First-principles data

[r2SCAN+rVV10] C1 Ca1 Y1 [R3m]: average volume per atom = 25.3 Å3/atom
[DFT-r2SCAN] Ba3Sr2Ge3 [I4cm]: ΔE_f = -0.63 eV per atom